Computed values

We ran SevenNet-0 (machine-learned potential) on a two-dimensional (2D) nanosheet of HfZrSeS3O2 (remark: doubtful: the cell and its end members may not have kept one structure) and found that its alloy formation energy referenced to the corresponding HfZrSeS5 and HfZrSeO5 sheets is 171.5 meV atom⁻¹.